| Formula | Symmetry | System | Theory | Result |
|---|---|---|---|---|
| ZnBe(CN2)2 | I212121 | - | DFT (r2SCAN) | density 2.86 g/cm³; energy above competing phases 25 meV/atom; cohesive energy 5.30 eV/atom |
| HfLu₂MgO₆ | P2₁/c | (111) slab, against: GaAs | HSE06, as a correction to r2SCAN | ionisation energy by HSE06 7.97 eV; electron affinity by HSE06 1.23 eV |
| Lu15Co16Ni17 | F-43m | - | DFT (r2SCAN) | density 10.97 g/cm³; energy above competing phases 59 meV/atom; cohesive energy 4.86 eV/atom; states at Fermi level 0.78 per eV per atom |
| Bi₃Mo₂Sc₃Se₁₃ | P312 | - | HSE06+D3 | theoretical band gap 0.98 eV |